DFT results

Ca₂CdTe₃ (calcium cadmium telluride) in P-3m1 was studied in DFT (PBEsol), where its average volume per atom equals 30 Å³ per atom. LuTaN₂ (lutetium tantalum nitride) in P6₃/mmc was studied in HISS, where its average volume per atom equals 11 Å³ per atom.